{"compound": "Ca4Ga2Mn2O11", "space_group": "P4/mmm", "method": "PET-OMat-S (machine-learned potential)", "remark": "not the ground state", "atomic volume [Å^3/atom]": 11.7}